Calculated properties

amorphous InGaZnO4, O atom (neighbours Ga at 1.85 Å (which has 4 O), Zn at 2.05 Å (4 O), Zn at 2.13 Å (5 O), In at 2.15 Å (5 O); 3.01 Å from the defect) at an O vacancy (charge 0; the missing O was bonded to 1 In, 1 Ga and 1 Zn; nearest metals Ga at 1.8 Å, In at 2.1 Å, Zn at 2.4 Å, Ga at 2.8 Å and Ga at 3.2 Å), 1 eV broadening, energy scale calibrated to ZnO's measured peak | r²SCAN with half a core hole (remark: not checked against measurements; a learned potential made the glass; it may ionize in a larger cell) | peak cross-section of the O K-edge absorption (1st of 4 peaks): 1.23 Mb | peak cross-section of the O K-edge absorption (2nd of 4 peaks): 0.95 Mb | peak cross-section of the O K-edge absorption (3rd of 4 peaks): 0.74 Mb | peak cross-section of the O K-edge absorption (4th of 4 peaks): 0.60 Mb
monoclinic HfO2 (P21/c), Pd on Hf's site, charge 0, atom: O with 3 Hf at 2.06 to 2.11 Å, 2.8 Å from the defect | r²SCAN | Bader charge of O (ground state): -1.29 e | change in the Bader charge of O (from the perfect crystal): 0.06 e
a-SiO2 with a surface OH coverage of 4.1 per nm², reaction O-H* + Hf(NMe2)4 → O-Hf(NMe2)3* + HNMe2 (Hf(NMe2)4 = tetrakis(dimethylamido)hafnium) at a full inhibitor layer of acetic acid (bound by AcOH + OH* → C2H3O2* + H2O; 3.4 per nm²), less one molecule per cell,, 1.45 nm² supercell, gas pressure 10 Pa | transition-state theory on optB88-vdW//r²SCAN+rVV10 (remark: not checked against measurements; one patch of a glass that a learned potential made; the slab has a lower form; with estimated vibrations) | Arrhenius activation energy of desorption of the gaseous product (250 °C): 0.92 eV | log10 of the rate constant of desorption of the gaseous product in s⁻¹ (250 °C): 8.0
Si(100)-2×1:Cl, with a single Cl on every dimer atom, reaction PH3 → PH2* + H* (opening one of the surface's Si-Si bonds), 1.18 nm² periodic slab model | ωB97M-V//r²SCAN+rVV10 (remark: not checked against measurements) | reaction energy (from the separated reactants to the adsorbed products): 0.31 eV